At the transition-state theory on PBE0-D3(BJ) level, the gas-phase reaction InEt3 + H2S → InEt2(SH) + C2H6 (remark: not checked against measurements; the barrier from the reactants' complex may be much higher) shows a log10 k_eff (s⁻¹) per molecule at 100 Pa co-reactant pressure and 200 °C of 0.1, a log10 k_eff (s⁻¹) per molecule at 100 Pa co-reactant pressure and 300 °C of 0.5 and a log10 k_eff (s⁻¹) per molecule at 100 Pa co-reactant pressure and 400 °C of 0.7.